Calculated properties

PBEsol+DMFT predicts that MnFe$_6$Ge (#187) (+3.6% uniaxial deformation along [11$\bar{2}$0]) has a largest lasting moment of a d shell in the paramagnet of 3.103 μB and a largest instantaneous moment of a d shell of 3.378 μB.
r2SCAN gives Ti$_2$CdI$_4$ (#12) (+1.6% (001) biaxial strain) a volume of 36.5 Å³/atom.
PBEsol gives Mn$_2$PdAu$_3$ (#65) a magnetic moment of 0.00 μB/atom.
PET-MAD-S 1.6+D3(BJ) (machine-learned potential) predicts that Al7PSb6 (I-4m2) has a shear modulus (Hill average) of 30.23 GPa, a Young's modulus (Hill average) of 76.75 GPa, an elastic constant C11 of 100.3 GPa, an elastic constant C12 of 23.15 GPa, an elastic constant C13 of 42.28 GPa and an elastic constant C33 of 83.26 GPa.
MS-PBEl predicts that Ni2Cu4Al9 (P-3m1) (at 15 GPa) has a volume of 12.9 Å³/atom.
HSE06+D3 predicts that C$_7$H$_5$FO$_2$ (#4) has a calculated smallest direct gap of 3.329 eV.
PBEsol gives NaAgH$_2$S$_2$ (#6) an electron effective mass of 0.27 m_e.
MACE-MPA-0 (machine-learned potential) gives MnCoNi2Al4 (P4/mmm) (remark: without LO-TO splitting) a highest zone-center phonon of 345 cm-1.
r2SCAN gives In$_2$Ga$_5$Bi$_7$ (#160) a density of states within about 0.4 eV of the Fermi level of 0.109 states/eV per atom.
r2SCAN gives rock-salt WC (in the TaC lattice) a density of states within about 0.2 eV of the Fermi level of 0.561 states/eV per atom.
rev-vdW-DF2 gives V3Se2Te4 (P3m1) (spins ferromagnetic) a calculated band gap of 0.00 eV.
rev-vdW-DF2 gives ordered NiTe$_{0.5}$Se$_{1.5}$ (#6) a density of states within about 0.4 eV of the Fermi level of 0.524 states/eV per atom.